DFT results

Sc2O3 in non-crystalline form, reaction Sc-O + H2O → Sc-OH + H-O of one molecule with one Sc-O bond, at one 2.04 Å bond picked as typical, with the attacked Sc bonded to 5 O, and the leaving O to 4 Sc at angles of 88°, 89° and 134° to the bond, in the product
functional: r²SCAN+rVV10
remark: a learned potential made the glass; other bonds change too; the molecule falls apart with no barrier; the attacked bond doesn't fully break
distance between the attacked Sc and the leaving O: 2.20 Å
interatomic distance from the attacked Sc center to the O of the reacting molecule: 2.15 Å
distance between the attacking molecule's oxygen and the transferring hydrogen: 3.18 Å
O(leaving)–H(transferred) distance: 1.02 Å